the gas-phase reaction Mn(iPrCp)2 → Mn(iPrCp) + iPrCp was studied in PBE0-D3(BJ) (remark: a ground state's spin is unsure), where its shortest Mn-C distance to the leaving ligand in the reactant equals 2.065 Å, its longest Mn-C distance to the leaving ligand in the reactant equals 2.160 Å, its total Wiberg-Mayer bond order to the leaving ligand equals 1.43, its Bader charge on the leaving ligand in the reactant equals -0.46 e and its electronic dissociation energy to unrelaxed fragments equals 362 kJ/mol.
the gas-phase reaction MnCp2 → MnCp + Cp was studied in PBE0-D3(BJ) (remark: a ground state's spin is unsure), where its shortest Mn-C distance to the leaving ligand in the reactant equals 2.363 Å, its longest Mn-C distance to the leaving ligand in the reactant equals 2.416 Å, its total Wiberg-Mayer bond order to the leaving ligand equals 0.63, its Bader charge on the leaving ligand in the reactant equals -0.64 e and its electronic dissociation energy to unrelaxed fragments equals 312 kJ/mol.
Within PBE0-D3(BJ), the gas-phase reaction Mn(C5Me5)2 → Mn(C5Me5) + C5Me5 is found to have a shortest Mn-C distance to the leaving ligand in the reactant of 2.065 Å, a longest Mn-C distance to the leaving ligand in the reactant of 2.140 Å, a total Wiberg-Mayer bond order to the leaving ligand of 1.37, a Bader charge on the leaving ligand in the reactant of -0.46 e and an electronic dissociation energy to unrelaxed fragments of 374 kJ/mol.